- reaction step Ta(CH3O)(NH2)(ad) → Ta(CH3OH)(NH)(ad) over ε-TaN(10-11) with nitrogen termination: RPBE//rev-vdW-DF2 (remark: this method puts whole depositions too far uphill) ΔE_rxn (species adsorbed separately) 1.38 eV
- α-cristobalite SiO2(101) with 4.9 single silanols per nm², band of the antisymmetric Mo-Cl stretch of Cl bonded to Mo (one mode per cell) at the reacting site before the step O-MoCl4* + N2H4 → O-MoCl3(NHNH2)* + HCl (earlier: MoCl5 binds at O-H and loses Cl as HCl), 1.6 nm² cell: r2SCAN+rVV10 (remark: such values missed their lab check in r2SCAN+rVV10) harmonic vibrational wavenumber ν̃ 433 cm⁻¹, vibrational wavenumber in the harmonic approximation with hydrogen exchanged for deuterium 434 cm⁻¹
- the reaction Ti(N(CH3)2)Cp(NH)* + H* → TiCp(NH)* + HN(CH3)2* on N/Ti-terminated TiN(100): RPBE//rev-vdW-DF2 (remark: this method puts whole depositions too far uphill) ΔE_rxn (species adsorbed separately) 0.25 eV
- SiC (F-43m), in uniaxial strain normal to (100), lateral lattice held: RPBE true axial stress σt under 1.2% tensile strain 4.48 GPa, true axial stress σt under 3% tensile strain 11.1 GPa, true axial stress σt under 6% tensile strain 21.6 GPa, true axial stress σt under 9% tensile strain 31.6 GPa, true axial stress σt under 12% tensile strain 41.0 GPa, true axial stress σt under 15% tensile strain 49.7 GPa
- F-terminated amorphous HfO2 (6.7 F nm⁻²), surface F atom (bonded to Hf; accepting an H bond from O; 1.6 Å below the adsorbate-free surface's top heavy atom) beside intact adsorbed EtOH, adsorbed at a surface density of 0.84 × 10¹⁴ per cm²: PBEsol ΔSCF on r2SCAN+rVV10 geometries (remark: its lab check passed, but had no case like this; one small patch, and a learned potential made the glass; the surface is metastable, as it has a lower form; a bond of the surface opens) F 1s core ionization energy (relative to the vacuum level of the surface with no adsorbate, calibrated using one experimental peak) 690.82 eV
- AlOs (Pm-3m), vacancy-assisted iridium migration, substitutional on the Os site, paired with V_Os: RPBE on r2SCAN geometries (remark: not checked against measurements; an upper bound; activation energies built on it missed their lab check) 3D migration barrier 2.85 eV, E_saddle,max (solute hops) − E_min (solute–vacancy pair) 2.74 eV
- B–O bond scission via acidic hydrolysis with H3O⁺(aq) in the B(OH)2–OSi(OH)3 cluster model of borosilicate glass, microsolvated by 4 extra waters, 1 mol/L etchant, associative route: B3LYP-D4/C-PCM (remark: this method missed its lab check; probably too high, as the hydronium must stay beside the bond) Gibbs free energy at 25 °C of the upper point relative to the lower point (points taken from the ωB97M-V barrier) 55.9 kJ mol⁻¹
- Sr/Nb co-substituted Pca2₁ ZrO2 (Sr on 6.25% of cation sites, Nb on 12.5% of cation sites), zero external stress, random alloy modelled by one Zr26Nb4Sr2O64 SQS: HSE06 hybrid DFT (remark: not checked against measurements) mean high-frequency relative permittivity 4.74
- HfZrO4 (Pc), W on Hf's site next to a vacancy of O, polar orthorhombic phase, Hf and Zr in alternate (001) planes, charge +2, on the O site with 2 Hf at 2.13 to 2.25 Å and 2 Zr at 2.13 to 2.26 Å, atom: O with 1 W at 1.85 Å, 1 Hf at 2.27 Å and 1 Zr at 2.29 Å, 1.9 Å from the defect: HSE06 ΔSCF on r2SCAN geometries (remark: such values missed their lab check; the ground state's spin is unsure) ΔEB(O 1s) relative to the same site in the perfect lattice 0.99 eV, O 1s core-level binding energy shift relative to the average over O sites in the perfect crystal 0.75 eV
- bixbyite In2O3, silver on the indium site (Ag_In), charge +1, spin 1/2, on the In site with 6 O at a mean 2.18 Å, about Ci symmetry: r2SCAN on HSE06 geometries total spin population on the Ag atoms 0.30 electrons, total spin population on the In atoms -0.01 electrons, total spin population on the O atoms 0.71 electrons
- amorphous indium gallium zinc oxide with an atomic ratio of In:Ga:Zn = 10:1:1, In atom (bonded to 5 O; 3.73 Å from the defect) at an O vacancy with one H 3.1 Å away (charge -1; as H on metal; the missing O was bonded to 4 In; the metals nearest to the vacant site are In at 1.7 Å, In at 1.9 Å, In at 2.2 Å, In at 3.1 Å and In at 3.7 Å): HSE06 on r2SCAN geometries (remark: such values missed their lab check, which had only other elements; a learned potential made the glass; it may ionize in a larger cell; metals trap two of the electrons, and in HSE06 such forms are almost never as stable as charge +1) ¹¹⁵In quadrupolar coupling constant C_Q -102 MHz
- the reaction H2* → 2 H* on Ru(0001) precovered with 1.9 hfac per nm², 1.59 nm² cell, hfac: hexafluoroacetylacetonate: rev-vdW-DF2 (remark: this method missed its lab check on clean surfaces' barriers; the clean surface's value is doubtful; the clean surface's cell may differ in width) TS energy shift, covered minus clean surface, gas-referenced 0.00 eV